Simulation summary

A Ru atom (in O4Ru; bonded to 4 O, and to 2 Mo of the surface) of reacted RuO4 (split into O3Ru (on Mo) and O (on Mo)) on Mo(110)-(2×1)-O (θ = 1/2, 3-fold hollow sites) (areal coverage of 0.89 per square nanometer) was studied in RPBE ΔSCF on r²SCAN+rVV10 geometries (remark: not checked against measurements; other products may be lower; less sure for a transition metal in a compound), where its Ru 3d5/2 binding energy shift relative to Ru bonded to 4 O in gas-phase RuO4, with the work function of the adsorbate-free surface added equals -9.13 eV. a single Ti adatom on monolayer 1T-HfS2 was studied in HSE06//r²SCAN+rVV10 (remark: the same calculation in r2SCAN+rVV10 missed its lab check on barriers; the program warned about an electronic state; may depend on the cell and k-mesh), where its activation energy for adatom hopping along the easiest direction equals 0.918 eV.